Relaxed structures from a DFT study of an NbOI2-type monolayer of TaOFCl (F above, Cl below)

They can include metastable forms, forms that only their symmetry keeps from distorting, and reference structures, such as a clean host or a free molecule. Many lattices were held, and may come from another functional.

A free-standing sheet (2 Cl, 2 F, 2 O and 2 Ta atoms), relaxed in r2SCAN+rVV10:
8
Lattice="3.8192 0 0 0 6.2787 0 0 0 18" pbc="T T F"
Cl 0.049 0 7.235
Cl 0.049 3.139 7.436
Ta 0.049 1.395 9.19
Ta 0.049 4.883 9.19
O 1.959 1.486 9.3
O 1.959 4.793 9.3
F 0.049 3.139 10.432
F 0.049 0 10.766

A free-standing sheet (2 Cl, 2 F, 2 O and 2 Ta atoms), relaxed in r2SCAN+rVV10 with the lattice free:
8
Lattice="3.819 0.0005 0 -0.0004 6.2779 0 0 0 18" pbc="T T F"
Cl 0.049 0 7.234
Cl 0.049 3.139 7.436
Ta 0.049 1.395 9.19
Ta 0.049 4.883 9.19
O 1.959 1.486 9.3
O 1.959 4.792 9.3
F 0.049 3.139 10.433
F 0.049 0 10.766

A free-standing sheet (2 Cl, 2 F, 2 O and 2 Ta atoms), relaxed in r2SCAN:
8
Lattice="3.8242 0 0 0 6.3045 0 0 0 18" pbc="T T F"
Cl 0.049 0 7.236
Cl 0.049 3.152 7.441
Ta 0.05 1.399 9.19
Ta 0.049 4.906 9.19
O 1.962 1.486 9.299
O 1.961 4.819 9.299
F 0.049 3.152 10.424
F 0.049 0 10.765

A free-standing sheet (2 Cl, 2 F, 2 O and 2 Ta atoms), relaxed in r2SCAN with the lattice free:
8
Lattice="3.8242 0.0003 0 -0.0006 6.3047 0 0 0 18" pbc="T T F"
Cl 0.049 0 7.235
Cl 0.049 3.152 7.441
Ta 0.049 1.399 9.189
Ta 0.049 4.906 9.189
O 1.961 1.485 9.299
O 1.961 4.82 9.299
F 0.049 3.152 10.424
F 0.049 0 10.764

A free-standing sheet (2 Cl, 2 F, 2 O and 2 Ta atoms), relaxed in PBEsol:
8
Lattice="3.8277 0 0 0 6.2683 0 0 0 18" pbc="T T F"
Cl 0.049 0 7.247
Cl 0.049 3.134 7.441
Ta 0.049 1.4 9.183
Ta 0.05 4.868 9.183
O 1.963 1.483 9.287
O 1.963 4.785 9.287
F 0.049 3.134 10.436
F 0.049 0 10.753

A free-standing sheet (2 Cl, 2 F, 2 O and 2 Ta atoms), relaxed in PBEsol with the lattice free:
8
Lattice="3.8277 0.0004 0 -0.0006 6.2681 0 0 0 18" pbc="T T F"
Cl 0.049 0 7.247
Cl 0.049 3.134 7.44
Ta 0.049 1.4 9.183
Ta 0.049 4.868 9.183
O 1.963 1.483 9.287
O 1.963 4.786 9.287
F 0.049 3.134 10.436
F 0.049 0 10.753

A free-standing sheet (2 Cl, 2 F, 2 O and 2 Ta atoms), relaxed in LDA:
8
Lattice="3.8075 0 0 0 6.2174 0 0 0 18" pbc="T T F"
Cl 0.049 0 7.262
Cl 0.049 3.109 7.449
Ta 0.049 1.392 9.185
Ta 0.049 4.825 9.185
O 1.953 1.478 9.296
O 1.953 4.739 9.296
F 0.049 3.109 10.425
F 0.049 0 10.738

A free-standing sheet (2 Cl, 2 F, 2 O and 2 Ta atoms), relaxed in LDA with the lattice free:
8
Lattice="3.8075 0.0006 0 -0.0005 6.2175 0 0 0 18" pbc="T T F"
Cl 0.049 0 7.262
Cl 0.049 3.109 7.449
Ta 0.049 1.393 9.185
Ta 0.049 4.825 9.185
O 1.953 1.479 9.296
O 1.953 4.739 9.296
F 0.049 3.109 10.425
F 0.049 0 10.738
